MgHgS2 (R3m) by PET-MAD-S 1.6 (machine-learned potential) => energy of formation -0.94 eV/atom